{"formula": "4H-silicon carbide", "case": "Si vacancy complexed with B replacing C (V(Si)–B(C)), hexagonal-site C plus hexagonal-site Si, spin moment 0 μB at q = +1, 1 μB at q = 0", "xc": "r2SCAN meta-GGA", "remark": "one charge is never the lowest (negative U); the same atoms are lower as another defect; the spin is unsure; it has rearranged away from the named sites; the carrier changes its orbital on the way; such barriers missed their lab check, and real ones can be far lower", "Marcus capture barrier (electron capture at charge +1) [eV]": 0.03, "classical capture barrier from the configuration-coordinate curves (hole capture at charge 0) [eV]": 1.16, "Marcus capture barrier (hole capture at charge 0) [eV]": 0.81}
{"formula": "rutile TiO2", "sg": "P42/mnm", "case": "Cr on Ti's site, net spin 2 μB at charge 0 and 3 μB at charge -1", "xc": "DD-r2SCAN", "remark": "depends on the cell's size; the host also self-traps holes; such barriers missed their lab check, and real ones can be far lower", "Marcus capture barrier (hole capture at charge -1) [eV]": 0.00}
{"formula": "silicon-I", "case": "substitutional Se impurity complexed with a substitutional In impurity (Se(Si)–In(Si)), total magnetic moment 0 μB for q = +1 and 1 μB for q = 0", "xc": "HSE06 hybrid DFT", "remark": "such barriers missed their lab check, and real ones can be far lower", "Marcus capture barrier (electron capture at charge +1) [eV]": 0.11}
{"formula": "cubic indium(III) oxide", "case": "Se replacing O (Se(O)), total magnetic moment 0 μB for q = +6 and 1 μB for q = +5", "xc": "HISS", "remark": "it has rearranged away from the named sites; one charge is never the lowest (negative U); an unsure charge correction; one vibration describes it poorly; the host also self-traps holes; from an extrapolated curve; such barriers missed their lab check, and real ones can be far lower", "Marcus capture barrier (hole capture at charge +5) [eV]": 0.10}
{"formula": "beta-Si3N4", "sg": "P63/m", "case": "Ge on Si's site next to P on Si's site, net spin 0 μB at charge -1 and 1 μB at charge -2, in a metastable form at charge -2", "xc": "HSE06 hybrid DFT", "remark": "it has rearranged away from the named sites; one charge is never the lowest (negative U); from an extrapolated curve; such barriers missed their lab check, and real ones can be far lower", "Marcus capture barrier (electron capture at charge -1) [eV]": 0.19}
{"formula": "monoclinic zirconium dioxide", "case": "Pt replacing Zr (Pt(Zr)), total magnetic moment 0 μB for q = 0 and 1 μB for q = -1", "xc": "DD-r2SCAN", "remark": "one charge is never the lowest (negative U); such barriers missed their lab check, and real ones can be far lower", "Marcus capture barrier (electron capture at charge 0) [eV]": 0.13}
{"formula": "IGZO (InGaZnO4)", "sg": "P2/m", "case": "interstitial F complexed with Sn replacing Ga (F(i)–Sn(Ga)), no cation disorder, net spin moment per supercell 1 μB in charge state +1 and 0 μB in charge state 0", "xc": "r2SCAN meta-GGA", "remark": "one charge would lose its carrier to a band; from an extrapolated curve; such barriers missed their lab check, and real ones can be far lower", "Marcus capture barrier (electron capture at charge +1) [eV]": 0.11, "classical capture barrier from the configuration-coordinate curves (hole capture at charge 0) [eV]": 0.37, "Marcus capture barrier (hole capture at charge 0) [eV]": 0.39}
{"formula": "ordered Hf0.5Zr0.5O2", "sg": "Pc", "case": "Au replacing Hf (Au(Hf)), spin magnetic moments of 1 and 0 μB in charge states -4 and -5, respectively, metastable in charge state -4", "xc": "HISS", "remark": "one charge is never the lowest (negative U); it has rearranged away from the named sites; an unsure charge correction; the host also self-traps holes; such barriers missed their lab check, and real ones can be far lower", "Marcus capture barrier (hole capture at charge -5) [eV]": 2.26}
{"formula": "wurtzite ZnO", "sg": "P63mc", "case": "Ag on Zn's site next to a vacancy of O, net spin 1 μB at charge +2 and 0 μB at charge +1", "xc": "HSE06 hybrid DFT", "remark": "one vibration describes it poorly; from an extrapolated curve; such barriers missed their lab check, and real ones can be far lower", "Marcus capture barrier (electron capture at charge +2) [eV]": 0.55, "Marcus capture barrier (hole capture at charge +1) [eV]": 0.12}
{"formula": "tetragonal STO", "sg": "I4/mcm", "case": "Os replacing Ti (Os(Ti)), total magnetic moment 0 μB for q = +4 and 1 μB for q = +3", "xc": "DD-r2SCAN", "remark": "the carrier changes its orbital on the way; depends on the cell's size; may include a distortion of the host itself; such barriers missed their lab check, and real ones can be far lower", "Marcus capture barrier (electron capture at charge +4) [eV]": 1.51, "classical capture barrier from the configuration-coordinate curves (hole capture at charge +3) [eV]": 0.00, "Marcus capture barrier (hole capture at charge +3) [eV]": 0.00}
{"formula": "zinc-blende GaAs", "sg": "F-43m", "case": "O on As's site next to a vacancy of Ga, net spin 1 μB at charge -1 and 0 μB at charge -2", "xc": "HISS", "remark": "such barriers missed their lab check, and real ones can be far lower", "Marcus capture barrier (electron capture at charge -1) [eV]": 0.43, "Marcus capture barrier (hole capture at charge -2) [eV]": 0.13}
{"formula": "zinc-blende ZnTe", "case": "interstitial H (H(i)), total magnetic moment 1 μB for q = 0 and 0 μB for q = -1", "xc": "HSE06 hybrid DFT", "remark": "one charge is never the lowest (negative U); one vibration describes it poorly; from an extrapolated curve; such barriers missed their lab check, and real ones can be far lower", "Marcus capture barrier (electron capture at charge 0) [eV]": 0.01, "classical capture barrier from the configuration-coordinate curves (hole capture at charge -1) [eV]": 0.09, "Marcus capture barrier (hole capture at charge -1) [eV]": 0.09}
{"formula": "wurtzite AlN", "sg": "P63mc", "case": "Pd on Al's site, net spin 2 μB at charge -1 and 1 μB at charge -2", "xc": "DD-r2SCAN", "remark": "such barriers missed their lab check, and real ones can be far lower", "Marcus capture barrier (electron capture at charge -1) [eV]": 1.37}
{"formula": "alpha-quartz silicon dioxide", "case": "Zr replacing Si complexed with Al replacing Si (Zr(Si)–Al(Si)), total magnetic moment 1 μB for q = 0 and 0 μB for q = -1", "xc": "HISS", "remark": "the pair isn't bound at some charges; such barriers missed their lab check, and real ones can be far lower", "Marcus capture barrier (hole capture at charge -1) [eV]": 0.07}
{"formula": "A-lanthana", "case": "Ni replacing La (Ni(La)), total magnetic moment 4 μB for q = +1 and 3 μB for q = 0", "xc": "HISS", "remark": "the same atoms are lower as another defect; the host also self-traps holes; such barriers missed their lab check, and real ones can be far lower", "Marcus capture barrier (hole capture at charge 0) [eV]": 0.00}
{"formula": "rutile germania", "sg": "P4_2/mnm", "case": "Ag replacing Ge (Ag(Ge)), spin magnetic moments of 0 and 1 μB in charge states +1 and 0, respectively, metastable in charge state +1", "xc": "HSE06 hybrid DFT", "remark": "such barriers missed their lab check, and real ones can be far lower", "Marcus capture barrier (electron capture at charge +1) [eV]": 1.22, "classical capture barrier from the configuration-coordinate curves (hole capture at charge 0) [eV]": 0.00, "Marcus capture barrier (hole capture at charge 0) [eV]": 0.00}